wurtzite AlN co-doped with Mg (16.7% of cation sites) and Ta (8.33% of cation sites) ((0001) film, 0% biaxial strain, Al36Mg8Ta4N48 SQS cell, homogeneous polarization switching via the h-BN-like structure) was studied in DFT (LDA) (remark: the same calculation in r2SCAN+rVV10 missed its lab check; real films switch at far lower fields), where its intrinsic coercive field from the maximum slope of the switching path, forward equals 27.6 MV/cm and its ideal coercive field from the steepest point of the switching energy profile, backward equals 25.9 MV/cm.
Pca2₁ HfO2 with 6.25% Al on cation sites, compensated by vacancies on 1.56% of O sites ((001)-oriented film at -1% epitaxial strain, biaxial, one Hf30Al2O63 special quasirandom structure, uniform switching through the t-phase) was studied in DFT (LDA) (remark: the same calculation in r2SCAN+rVV10 missed its lab check; the tetragonal structure is distorted; real films switch at far lower fields), where its intrinsic coercive field from the maximum slope of the switching path, forward equals 14.8 MV/cm and its ideal coercive field from the steepest point of the switching energy profile, backward equals 9.6 MV/cm.
Within DFT (LDA), wurtzite Al0.67Sc0.33N doped with 8.33% La on the cation sites ((0001) film, +2% biaxial strain, Al28Sc16La4N48 SQS cell, homogeneous polarization switching via the h-BN-like structure) (remark: the same calculation in r2SCAN+rVV10 missed its lab check; real films switch at far lower fields) is found to have an intrinsic coercive field from the maximum slope of the switching path, forward of 16.8 MV/cm and an ideal coercive field from the steepest point of the switching energy profile, backward of 17.2 MV/cm.
Al/F co-substituted polar orthorhombic Hf0.5Zr0.5O2, Al at 3.12% of the cation sublattice and F at 1.56% of the anion sublattice (no applied stress, Zr16Hf15AlO63F quasirandom supercell (one configuration), homogeneous reversal via polar-spacer layer interchange) was studied in DFT-PBEsol (remark: the same calculation in r2SCAN+rVV10 missed its lab check; another path to the same state is lower; real films switch at far lower fields), where its intrinsic coercive field from the maximum slope of the switching path, forward equals 15.2 MV/cm and its ideal coercive field from the steepest point of the switching energy profile, backward equals 13.2 MV/cm.
polar orthorhombic (Pca21) ZrO2 with Sc on 6.25% of the cation sites, compensating vacancies on 1.56% of the O sites and uncompensated vacancies on 1.56% of the O sites (stress-free, one quasi-random Zr30Sc2O62 cell, uniform polarization reversal with the polar and spacer layers swapping roles) was studied in DFT-r2SCAN (remark: the same calculation in r2SCAN+rVV10 missed its lab check; real films switch at far lower fields), where its intrinsic coercive field from the maximum slope of the switching path, forward equals 8.3 MV/cm and its ideal coercive field from the steepest point of the switching energy profile, backward equals 6.4 MV/cm.
wurtzite AlN doped with 16.7% La on the cation sites (stress-free, single Al40La8N48 special quasirandom structure, collective polarization reversal through the hexagonal-BN-like intermediate) was studied in DFT-r2SCAN (remark: the same calculation in r2SCAN+rVV10 missed its lab check; real films switch at far lower fields), where its intrinsic coercive field from the maximum slope of the switching path, forward equals 41.8 MV/cm and its ideal coercive field from the steepest point of the switching energy profile, backward equals 36.9 MV/cm.
wurtzite GaN co-doped with Zn (25% of cation sites) and Nb (12.5% of cation sites) (stress-free, single Ga30Zn12Nb6N48 special quasirandom structure, collective polarization reversal through the hexagonal-BN-like intermediate) was studied in DFT (LDA) (remark: the same calculation in r2SCAN+rVV10 missed its lab check; real films switch at far lower fields), where its intrinsic coercive field from the maximum slope of the switching path, forward equals 24.1 MV/cm and its ideal coercive field from the steepest point of the switching energy profile, backward equals 23.9 MV/cm.
polar orthorhombic (Pca21) ZrO2 with In on 3.12% of the cation sites and Ta on 3.12% of the cation sites (no applied stress, Zr30InTaO64 quasirandom supercell (one configuration), homogeneous reversal via polar-spacer layer interchange) was studied in DFT-r2SCAN (remark: the same calculation in r2SCAN+rVV10 missed its lab check; another path to the same state is lower; real films switch at far lower fields), where its intrinsic coercive field from the maximum slope of the switching path, forward equals 11.5 MV/cm and its ideal coercive field from the steepest point of the switching energy profile, backward equals 11.5 MV/cm.
Within DFT (LDA), wurtzite Ga0.75Sc0.25N with Al on 16.7% of the cation sites (stress-free, one quasi-random Ga28Sc12Al8N48 cell, uniform polarization reversal through the layered hexagonal structure) (remark: the same calculation in r2SCAN+rVV10 missed its lab check; real films switch at far lower fields) is found to have an intrinsic coercive field from the maximum slope of the switching path, forward of 22.6 MV/cm and an ideal coercive field from the steepest point of the switching energy profile, backward of 22.5 MV/cm.
Ge-doped wurtzite Zn0.67Mg0.33O with Ge on 2.08% of cation sites and charge-compensating vacancies on 2.08% of cation sites (stress-free, single Zn30Mg16GeO48 special quasirandom structure, collective polarization reversal through the hexagonal-BN-like intermediate) was studied in DFT-r2SCAN (remark: the same calculation in r2SCAN+rVV10 missed its lab check; real films switch at far lower fields), where its intrinsic coercive field from the maximum slope of the switching path, forward equals 11.9 MV/cm and its ideal coercive field from the steepest point of the switching energy profile, backward equals 9.2 MV/cm.
Within DFT-PBEsol, Al,Ga-codoped polar orthorhombic (Pca2_1) Hf0.5Zr0.5O2 with Al on 3.12% and Ga on 3.12% of the cation sites and compensating vacancies on 1.56% of the O sites (zero stress, single Hf15Zr15AlGaO63 SQS, homogeneous polarization switching via the tetragonal phase) (remark: the same calculation in r2SCAN+rVV10 missed its lab check; the tetragonal structure is distorted; real films switch at far lower fields) is found to have an intrinsic coercive field from the maximum slope of the switching path, forward of 8.6 MV/cm and an ideal coercive field from the steepest point of the switching energy profile, backward of 5.8 MV/cm.
Within DFT-PBEsol, Ta/N co-substituted polar orthorhombic Hf0.5Zr0.5O2, Ta at 3.12% of the cation sublattice and N at 1.56% of the anion sublattice (zero stress, single Zr16Hf15TaO63N SQS, homogeneous polarization switching via Pbcm, O ions crossing the cation planes) (remark: the same calculation in r2SCAN+rVV10 missed its lab check; real films switch at far lower fields) is found to have an intrinsic coercive field from the maximum slope of the switching path, forward of 18.5 MV/cm and an ideal coercive field from the steepest point of the switching energy profile, backward of 18.0 MV/cm.